DFT results

Q: What does PBEsol on r2SCAN+rVV10 geometries give for perovskite SrTiO3 with 1 Zr for Ti in 4 formula units ((110) film at +2% biaxial strain, space group P1, pseudocubic axes a ≤ b) (remark: this method missed its lab check; for one orientation of the dopants)?
A: The optical permittivity along a is 5.53, the optical permittivity along b is 5.54 and the optical permittivity along c is 5.37.

Q: What does PBEsol on r2SCAN+rVV10 geometries give for perovskite-phase SrTiO₃ ((001)-oriented film under -2% biaxial strain, space group I4cm, pseudocubic setting with a ≤ b) (remark: this method missed its lab check)?
A: The optical permittivity along a is 6.23, the optical permittivity along b is 6.23 and the optical permittivity along c is 5.75.

Task: estimate the PBEsol on r2SCAN+rVV10 geometries result for Ca₄Sn₃O₁₀ in the Ruddlesden-Popper structure (unstressed P21/c phase, ideal Ruddlesden-Popper setting with a ≤ b) (remark: this method missed its lab check; the Ruddlesden-Popper cell can't hold tilts that may lower it).
Answer: optical permittivity along a 4.17, optical permittivity along b 4.17 and optical permittivity along c 4.12

Q: What does PBEsol give for rutile-type TiO₂ ((110) film at -1% biaxial strain, space group Imma, the ideal rutile cell's axes a ≤ b) (remark: the same calculation in PBEsol on the r2SCAN+rVV10 structure missed its lab check)?
A: The optical permittivity along a is 7.16, the optical permittivity along b is 7.16 and the optical permittivity along c is 8.64.

Task: estimate the PBEsol result for perovskite SrTiO3 with 1 Ti vacancy and 2 O vacancies in 4 formula units (lowest arrangement found, stress-free, space group P1, pseudocubic axes a ≤ b ≤ c) (remark: the same calculation in PBEsol on the r2SCAN+rVV10 structure missed its lab check).
Answer: optical permittivity along a 4.44, optical permittivity along b 4.57 and optical permittivity along c 4.56

Q: What does PBEsol on r2SCAN+rVV10 geometries give for a (001) TiO₂/SnO₂ SL (anatase) (1/1 cation-plane stacking, zero stress, I4̄m2, ideal anatase axes a ≤ b) (remark: this method missed its lab check)?
A: The optical permittivity along a is 5.46, the optical permittivity along b is 5.46 and the optical permittivity along c is 5.10.

Task: estimate the PBEsol result for Be-substituted rocksalt MgO (2 Be_Mg per 16-f.u. cell) (lowest arrangement found, stress-free, space group Cc, pseudocubic axes a ≤ b ≤ c) (remark: the same calculation in PBEsol on the r2SCAN+rVV10 structure missed its lab check).
Answer: optical permittivity along a 3.21, optical permittivity along b 3.21 and optical permittivity along c 3.18

Q: What does LDA give for Sc-doped SrHfO₃ perovskite with 1 Sc on Hf sites and 1 interstitial hydrogen per 8 f.u. (zero-stress geometry in P1, lowest-energy atomic arrangement found, axes chosen so that a_pc ≤ b_pc ≤ c_pc) (remark: the same calculation in PBEsol on the r2SCAN+rVV10 structure missed its lab check)?
A: The optical permittivity along a is 4.45, the optical permittivity along b is 4.45 and the optical permittivity along c is 4.37.

Task: estimate the PBEsol on r2SCAN+rVV10 geometries result for rutile-type TiO₂ with 2 Ge substituted for Ti per 8 formula units (space group Cm, single quasi-random configuration, relaxed stress-free cell, referred to ideal rutile axes with a ≤ b) (remark: this method missed its lab check).
Answer: optical permittivity along a 6.61, optical permittivity along b 6.61 and optical permittivity along c 7.71

Task: estimate the LDA result for MgO (rock salt) (film orientation: (001), in-plane lattice: clamped to TiN, space group: I4/mmm, axes: pseudocubic with a ≤ b) (remark: the same calculation in PBEsol on the r2SCAN+rVV10 structure missed its lab check; functionals give different space groups).
Answer: optical permittivity along a 3.11, optical permittivity along b 3.11 and optical permittivity along c 3.10

Task: estimate the LDA result for perovskite-phase BaSnO₃ ((110) film at +2% biaxial strain, space group Ibam, pseudocubic axes a ≤ b) (remark: the same calculation in PBEsol on the r2SCAN+rVV10 structure missed its lab check; the gap is narrow, which makes responses unsure).
Answer: optical permittivity along a 4.96, optical permittivity along b 4.96 and optical permittivity along c 5.00

Task: estimate the LDA result for rutile TiO₂ with 2 Ti replaced by Sc and 1 oxygen vacancy in a supercell of 8 formula units (min-energy config. found, (001) film, -2% biaxial strain, SG Imm2, ideal rutile axes, a ≤ b) (remark: the same calculation in PBEsol on the r2SCAN+rVV10 structure missed its lab check).
Answer: optical permittivity along a 5.95, optical permittivity along b 5.95 and optical permittivity along c 6.54

Task: estimate the LDA result for SrTiO₃ (perovskite, 8 f.u. cell, 4 Ba in place of Sr) (one quasi-random cell, (001) film at -3% biaxial strain, space group P42mc, pseudocubic axes a ≤ b) (remark: the same calculation in PBEsol on the r2SCAN+rVV10 structure missed its lab check; for one orientation of the dopants).
Answer: optical permittivity along a 6.19, optical permittivity along b 6.19 and optical permittivity along c 5.32

Q: What does PBEsol give for rutile TiO2 with 1 Zr for Ti in 8 formula units ((110) film clamped to the lattice of MoO2, space group Cm, the ideal rutile cell's axes a ≤ b) (remark: the same calculation in PBEsol on the r2SCAN+rVV10 structure missed its lab check; for one orientation of the dopants)?
A: The optical permittivity along a is 6.14, the optical permittivity along b is 6.14 and the optical permittivity along c is 7.71.

Q: What does PBEsol on r2SCAN+rVV10 geometries give for MgO (rock salt) (stress-free, space group Fm-3m, pseudocubic axes a ≤ b ≤ c) (remark: this method missed its lab check)?
A: The optical permittivity along a is 3.15, the optical permittivity along b is 3.15 and the optical permittivity along c is 3.15.

Task: estimate the LDA result for rutile TiO₂ with 1 Ti replaced by Mg and 1 oxygen vacancy in a supercell of 8 formula units ((110) film with in-plane lattice fixed to MoO₂, most favorable arrangement found, P1 symmetry, a ≤ b in the ideal rutile frame) (remark: the same calculation in PBEsol on the r2SCAN+rVV10 structure missed its lab check; for one orientation of the dopants).
Answer: optical permittivity along a 5.66, optical permittivity along b 5.64 and optical permittivity along c 6.73

Task: estimate the PBEsol result for rutile TiO2 with 1 Al for Ti and 1 Ta for Ti in 8 formula units (lowest arrangement found, (110) film at 0% biaxial strain, space group Cm, the ideal rutile cell's axes a ≤ b) (remark: the same calculation in PBEsol on the r2SCAN+rVV10 structure missed its lab check; for one orientation of the dopants).
Answer: optical permittivity along a 6.40, optical permittivity along b 6.40 and optical permittivity along c 7.46

Task: estimate the PBEsol on r2SCAN+rVV10 geometries result for a (111) superlattice of perovskite SrTiO3 and BaTiO3 (3 and 1 cation planes in turn, stress-free, space group Cm, pseudocubic axes a ≤ b ≤ c) (remark: this method missed its lab check).
Answer: optical permittivity along a 6.24, optical permittivity along b 6.19 and optical permittivity along c 6.17

Q: What does PBEsol give for the anatase phase of TiO₂ ((001) film clamped to the lattice of SrVO3, space group I41/amd, the ideal anatase cell's axes a ≤ b) (remark: the same calculation in PBEsol on the r2SCAN+rVV10 structure missed its lab check)?
A: The optical permittivity along a is 6.88, the optical permittivity along b is 6.88 and the optical permittivity along c is 6.36.

Q: What does PBEsol on r2SCAN+rVV10 geometries give for Sr₂TiO₄ in the Ruddlesden-Popper structure ((001) film, +2% epitaxial strain, I4/mmm phase, ideal RP cell axes, a ≤ b) (remark: this method missed its lab check)?
A: The optical permittivity along a is 5.07, the optical permittivity along b is 5.07 and the optical permittivity along c is 4.84.

Task: estimate the LDA result for anatase TiO₂ with 2 Ti replaced by Zr in a supercell of 8 formula units (space group P1̄, single quasi-random configuration, relaxed stress-free cell, referred to ideal anatase axes with a ≤ b) (remark: the same calculation in PBEsol on the r2SCAN+rVV10 structure missed its lab check).
Answer: optical permittivity along a 6.29, optical permittivity along b 6.18 and optical permittivity along c 5.65

Task: estimate the PBEsol on r2SCAN+rVV10 geometries result for In-doped SrTiO₃ perovskite with 1 In on Ti sites and 1 interstitial hydrogen per 8 f.u. (zero-stress geometry in P1, lowest-energy atomic arrangement found, axes chosen so that a_pc ≤ b_pc ≤ c_pc) (remark: this method missed its lab check).
Answer: optical permittivity along a 5.69, optical permittivity along b 5.44 and optical permittivity along c 5.40

Task: estimate the PBEsol result for SrTiO₃ (perovskite, 8 f.u. cell, 4 Ca in place of Sr) ((001)-oriented film, -1% biaxial epitaxial strain, one SQS supercell, Pm symmetry, a_pc ≤ b_pc) (remark: the same calculation in PBEsol on the r2SCAN+rVV10 structure missed its lab check; for one orientation of the dopants).
Answer: optical permittivity along a 6.18, optical permittivity along b 6.23 and optical permittivity along c 5.76

Q: What does PBEsol on r2SCAN+rVV10 geometries give for rutile TiO2 with 2 Al for Ti and 1 O vacancy in 8 formula units (lowest arrangement found, (101) film clamped to the lattice of MoO2, space group P1, the ideal rutile cell's axes) (remark: this method missed its lab check)?
A: The optical permittivity along a is 4.99, the optical permittivity along b is 5.21 and the optical permittivity along c is 6.31.